First-principles data

[DFT (PBEsol)] Al1 Ba1 O1 Sr2 (P4/mmm): electronic DOS in a window of about ±0.4 eV centered on the Fermi energy = 0.679 states/eV per atom, G_H = 23.90 GPa, Young's modulus (Voigt–Reuss–Hill average) = 59.91 GPa, highest Γ-point phonon frequency of the simulation cell = 216.9 cm^-1, ν_VRH = 0.254, v_L (polycrystal) = 4.149 km s⁻¹
[r2SCAN meta-GGA] CuAl2-type Ta2Ni (I4/mcm), point defect Ag(Ni), 1 in 8: electronic DOS in a window of about ±0.4 eV centered on the Fermi energy = 0.836 states/eV per atom
[HSE06 hybrid DFT] Ti4AuGaC2 (P-6m2), neutral C vacancy, 32-atom cell (remark: doubtful: the average over energy may be far from the value at the Fermi level itself, and can even change the other way): electronic DOS in a window of about ±0.4 eV centered on the Fermi energy = 0.465 states/eV per atom
[r2SCAN+rVV10] Al1 Ni1 Ru2 Ti2 (P3m1), neutral point defect Ni(Al), 36-atom cell: electronic DOS in a window of about ±0.4 eV centered on the Fermi energy = 0.624 states/eV per atom
[DFT (PBEsol)] Ba2RuFeO6 (Fm-3m), Mn substituting for Fe, 1 in 4 (remark: not the ground state; doubtful): electronic DOS in a window of about ±0.4 eV centered on the Fermi energy = 0.550 states/eV per atom, electron spin polarization in an energy window around E_F = 42.54 %, total spin magnetic moment of the cell = 24.28 μB
[HSEsol] In3 Mg2 S8 Ti1 (R-3m): electronic DOS in a window of about ±0.4 eV centered on the Fermi energy = 0.001 states/eV per atom, largest single-site spin moment (m_max) = 0.855 μB
[r2SCAN meta-GGA] Hf1 N2 Sc2 (R-3m): electronic DOS in a window of about ±0.4 eV centered on the Fermi energy = 0.527 states/eV per atom
[r2SCAN+SOC] La2Pd5Si2 (P4/mmm), neutral La vacancy (12-fold site), 36-atom cell: electronic DOS in a window of about ±0.4 eV centered on the Fermi energy = 0.508 states/eV per atom
[r2SCAN+rVV10] La4Ni3Sb8 (Fmm2), neutral Sb vacancy (site 2 of 3), 30-atom cell: electronic DOS in a window of about ±0.4 eV centered on the Fermi energy = 0.514 states/eV per atom
[DFT (PBEsol)] Al1 In1 La2 Zn2 (Cm): electronic DOS in a window of about ±0.4 eV centered on the Fermi energy = 0.633 states/eV per atom, G_H = 38.44 GPa, Young's modulus (Voigt–Reuss–Hill average) = 94.62 GPa, ΔE_mix vs. C2/m LaZnAl and C2/m LaZnIn = 4.677 meV per atom, ν_VRH = 0.231, v_L (polycrystal) = 4.100 km s⁻¹
[DFT (PBEsol)] Au5 Ba2 Ge3 (P-4m2): electronic DOS in a window of about ±0.4 eV centered on the Fermi energy = 0.354 states/eV per atom
[OFR2] Hf4ZnSnN2 (P-6m2), S substituting for N, 1 in 8: electronic DOS in a window of about ±0.4 eV centered on the Fermi energy = 0.378 states/eV per atom
[r2SCAN meta-GGA] Rh6 Ta1 V1 (P4/mmm), neutral vanadium-on-Ta antisite, 32-atom cell: electronic DOS in a window of about ±0.4 eV centered on the Fermi energy = 0.626 states/eV per atom
[r2SCAN meta-GGA] Pt9 Sc2 V1 (P4/mmm), neutral point defect Vac(Pt) (site 2 of 4), 24-atom cell: electronic DOS in a window of about ±0.4 eV centered on the Fermi energy = 0.581 states/eV per atom, electron spin polarization in an energy window around E_F = 21.60 %
[r2SCAN+rVV10] La1 Ni14 Y3 (R3m): electronic DOS in a window of about ±0.4 eV centered on the Fermi energy = 0.836 states/eV per atom, electron spin polarization in an energy window around E_F = -35.28 %, largest single-site spin moment (m_max) = 0.484 μB
[rMS-RPBEl] B4 Mo3 V3 (C2), point defect Nb(V) (6-fold site), 1 in 9: electronic DOS in a window of about ±0.4 eV centered on the Fermi energy = 0.426 states/eV per atom
[DFT-LDA] C1 Y5 (R-3m), neutral point defect C(i), 24-atom cell: electronic DOS in a window of about ±0.4 eV centered on the Fermi energy = 1.195 states/eV per atom
[HSE06 hybrid DFT] AgCuNiSn (P21/m), neutral Sn vacancy, 32-atom cell: electronic DOS in a window of about ±0.4 eV centered on the Fermi energy = 0.302 states/eV per atom
[DFT (PBEsol)] Ti5NbRu6 (Immm): electronic DOS in a window of about ±0.4 eV centered on the Fermi energy = 0.472 states/eV per atom
[DFT-LDA] Ag2 S6 Sb1 V3 (P-62m), neutral point defect Sb(Ag), 36-atom cell: electronic DOS in a window of about ±0.4 eV centered on the Fermi energy = 0.407 states/eV per atom
[DFT (PBEsol)] Pd12 Ta1 Y3 (P4/mmm), neutral point defect V(Pd) (site 1 of 5), 32-atom cell: electronic DOS in a window of about ±0.4 eV centered on the Fermi energy = 0.255 states/eV per atom
[HSE06 hybrid DFT] Al1 Fe1 Ru2 (R-3m), point defect Mn(Ru), 1 in 16: electronic DOS in a window of about ±0.4 eV centered on the Fermi energy = 0.347 states/eV per atom, electron spin polarization in an energy window around E_F = 1.22 %, total spin magnetic moment of the cell = 3.166 μB, largest single-site spin moment (m_max) = 4.020 μB
[DFT (PBEsol)] ordered Sn0.25Si0.75 (Pm), neutral point defect V(Sn) (site 1 of 3), 24-atom cell: electronic DOS in a window of about ±0.4 eV centered on the Fermi energy = 0.188 states/eV per atom
[HSE06 hybrid DFT] As2 Ga1 In5 N3 P1 (Cm): electronic DOS in a window of about ±0.4 eV centered on the Fermi energy = 0.074 states/eV per atom
[DFT (PBEsol)] Al3 Ru2 (I4/mmm), point defect Cu(Ru), 1 in 10: electronic DOS in a window of about ±0.4 eV centered on the Fermi energy = 0.290 states/eV per atom
[DFT (PBEsol)] Bi1 Ca2 Sb3 Sn4 (Pm) (remark: doubtful): electronic DOS in a window of about ±0.4 eV centered on the Fermi energy = 0.456 states/eV per atom
[optB86b-vdW] As3 Si1 Ti2 (P-4m2): electronic DOS in a window of about ±0.4 eV centered on the Fermi energy = 0.344 states/eV per atom
[SG4] Pd1 Pt3 Te8 (C2/m), point defect I(Te) (site 1 of 3), 1 in 24: electronic DOS in a window of about ±0.4 eV centered on the Fermi energy = 0.430 states/eV per atom
[HSE06 hybrid DFT] D022 NbPd3 (I4/mmm), Pb substituting for Nb, 1 in 9: electronic DOS in a window of about ±0.4 eV centered on the Fermi energy = 0.340 states/eV per atom
[DFT (PBEsol)] Cs2 F6 Tc1 (P-3m1), neutral point defect V(F), 27-atom cell: electronic DOS in a window of about ±0.4 eV centered on the Fermi energy = 0.966 states/eV per atom
[DFT (PBEsol)] Al1 C4 Ti8 (I4/m), neutral point defect V(C), 26-atom cell: electronic DOS in a window of about ±0.4 eV centered on the Fermi energy = 0.716 states/eV per atom
[optPBE-vdW] ordered Cd0.875Zn0.125O (P4/mmm) (remark: doubtful: the average over energy may be far from the value at the Fermi level itself, and can even change the other way): electronic DOS in a window of about ±0.4 eV centered on the Fermi energy = 0.212 states/eV per atom